Simulation summary

| Formula | Space group | Theory | Result |
|---|---|---|---|
| KLaZr2O6 | No. 123 | PBE | electron effective mass 0.52 electron masses |
| Ga2BP3 | Cc | HSE06@PBE | theoretical smallest direct gap 2.204 eV |
| Cd2SnCuO4 | No. 99 | LDA+U | volume 13.2 Å³ per atom |
| SrCuSb | No. 194 | r²SCAN | volume 26.1 Å³ per atom |